Calculated properties

formula & symmetry & system & functional & remark & result \\
\hline
sphalerite ZnSe & - & V_Se-V_Zn & hybrid DFT (HSE06) & - & spin magnetic moment in the +1 charge state 1 μ_B; spin magnetic moment in the 0 charge state 0 μ_B; spin magnetic moment in the -2 charge state 0 μ_B \\
CuMgInTe3 & Cm & point defect V_Cu, at the chemical potential limit most favorable to the defect & r2SCAN+rVV10 with HSE06 band edges & further charges may be stable & defect formation energy of the -1 charge state for EF at the valence band edge 0.78 eV \\
antipolar orthorhombic HfO2 & - & point defect Hf_i & r2SCAN with HSE06 band edges & further charges may be stable & zero-phonon line energy E_ZPL for capture of a hole by the defect with charge +3 3.64 eV; Franck–Condon shift for hole capture at charge +3 0.72 eV; average phonon energy ⟨ħω⟩ for hole trapping at a defect of charge +3 70 meV; classical barrier height Eb for nonradiative h⁺ capture at q = +3 2.94 eV; photoluminescence peak energy for radiative recombination of a valence-band hole with the defect in charge state +3 2.91 eV; emission bandwidth at room temperature for hole capture by a center of charge +3 0.57 eV \\
AgTe2Se & I4mm & (110) surface plane, AgTe2Se termination above AgTe2Se & r2SCAN+rVV10 & - & E_surf 0.4 J m-2 \\
SrCa(CO3)2 & Pmc2_1 & point defect Li_Ca & r2SCAN with HSE06 band edges & further charges may be stable & number of unpaired electrons in the 0 charge state 1; number of unpaired electrons in the -1 charge state 0.00 \\
Sr2RhTaO6 & I4/m & interstitial H & r2SCAN with HSE06 band edges & - & emission bandwidth at room temperature for hole capture by a center of charge 0 0.62 eV \\
Zr2ZnN & Cmcm & (001) surface plane, Zr2ZnN termination above Zr2ZnN & DFT (r2SCAN) & - & mean in-plane tensile surface stress 2.1 N/m \\
Ca3Pd & Pnma & neutral Pd vacancy, Pd-rich & DFT (r2SCAN) & - & formation energy of the unrelaxed defect 1.97 eV; change in net magnetic moment 0.0 μ_B \\